When SrZn₂Al₂ (P4/mmm, tetragonal) is calculated with GGA-PBEsol, the bulk elastic modulus is 63 GPa.
When CsRbLa₂O₄ (P6̄m2, hexagonal) is calculated with SevenNet-0 (machine-learned potential), the bulk elastic modulus is 62 GPa.